First-principles data

Cs₃RbCa₄As₂Sb₂ in No. 107 was studied in PBEsol, where its ε_s equals 12.5. BaSiF6 in Fm-3m was studied in r²SCAN, where its ε_s equals 4.4. Within PBEsol, AlGaTa2O8 in Cm is found to have an ε_s of 12.6. Within r²SCAN, KPt₂Se₃ in No. 166 (with the lattice vectors of RbPt₂Se₃) (remark: doubtful) is found to have an ε_s of 12.2. Ca₄Si₂Se₇S in No. 6 (-0.8% (100) biaxial strain) was studied in PBEsol, where its ε_s equals 13.2. Mg2CdZnS4 in R3m was studied in r²SCAN, where its ε_s equals 29.6. Within PBEsol, Y₂HfTiN₂O₄ in No. 5 is found to have an ε_s of 43.3. Within r²SCAN, YAuS₂ in No. 12 is found to have an ε_s of 9.7.